DFT results

triclinic potassium metaarsenate (P$\bar{1}$, triclinic)
functional: DD-RSH-CAM with spin-orbit coupling
calculated DD-RSH-CAM direct–fundamental gap difference E$_g$,dir − E$_g$: 0.00 eV

orthorhombic Zn$_2$Cu$_3$Ca (Cmmm, orthorhombic), spin-orbit: if heavy
functional: r²SCAN
r2SCAN electron-phonon resistivity at 300 K in the lowest-resistivity direction, including any SOC correction: 6.22 μΩ-cm
ρ$_{max}$/ρ$_{min}$ over directions (r2SCAN, SOC-corrected where applicable): 1.72
phonon contribution to the resistivity at 77 K from Ziman's formula with the r2SCAN functional and any spin-orbit coupling (SOC) correction: 1.47 μΩ-cm
phonon-limited TCR at 300 K (r2SCAN, including any SOC correction): 0.355 % per K
electron transport relaxation time τ$_{tr}$ at 300 K (Drude model, r2SCAN, incl. any SOC correction): 11.4 fs
r²SCAN intraband plasma frequency with spin-orbit coupling correction, if any: 7.16 eV

orthorhombic CuNbSi(013) (Pnma, orthorhombic)
functional: r²SCAN
surface energy σ: 2.24 J/m^2

orthorhombic ZnCd$_2$S$_3$ (Imm2, orthorhombic)
functional: r2SCAN+rVV10
shear modulus of elasticity: 21 GPa
E-modulus: 57 GPa

monoclinic Ga$_2$Sr$_3$As$_4$ (C2/c, monoclinic)
functional: r2SCAN+rVV10
volumetric mass density: 4.86 g/cm3
formation energy with respect to competing phases: -7 meV/atom
cohesive energy of the solid: 3.74 eV atom⁻¹
observed: density 4.847 g/cm³ (single crystal, 200 K, calculated from X-ray cell)

tetragonal dysprosium niobate (I4$_1$/a, tetragonal)
functional: r2SCAN+rVV10
E$_{form}$: -3.54 eV atom⁻¹

tetragonal Pd$_4$Li$_3$Te (I4/mmm, tetragonal)
functional: r2SCAN+rVV10
E$_{form}$: -0.45 eV atom⁻¹

Cu2CdGeTe2S2 (C2)
functional: r²SCAN
volumetric mass density: 5.50 g/cm3
formation energy with respect to competing phases: 42 meV/atom
cohesive energy of the solid: 3.24 eV atom⁻¹